First-principles data

We ran r2SCAN+rVV10 on 24R-SiC (R3m) and found that its formation energy is -0.32 eV/atom. In the lab, SiC (phase not stated) shows a formation enthalpy of -65 kJ/mol (298 K).